Calculated properties

| crystal | space group | functional | result |
|---|---|---|---|
| Ba₄FeOs₂O₁₂ | R3̄m | r2SCAN meta-GGA | modulus of elasticity in shear 57.3 GPa; Young's modulus of elasticity 148 GPa; Poisson ratio 0.29; ρ_calc 7.57 g/cm³; bulk modulus under hydrostatic loading 115 GPa; elastic anisotropy (universal index) 0.39 |
| NbIr3 | Pm-3m | r2SCAN meta-GGA | Fermi-level DOS projected onto Nb 4d orbitals (per eV per Nb atom) 0.16; Fermi-level DOS projected onto Ir 5d orbitals (per eV per Ir atom) 0.32 |
| C15H15Cl5Cu5N3S3 | Cm | HSE06 hybrid DFT | theoretical smallest direct gap 2.70 eV; theoretical band gap including spin-orbit coupling 2.57 eV |
| Sr₂ZnP | Amm2 | r2SCAN+rVV10 | unscreened Drude plasma frequency ħω_p 2.29 eV; lowest bare plasma energy over all polarisations 0.89 eV; energy of the lowest-lying plasmon 11.95 eV; solar absorptivity of the opaque material 63 %; VLT (10 nm film) 34 %; hyperbolic spectral bandwidth Δ(ħω) 0.88 eV |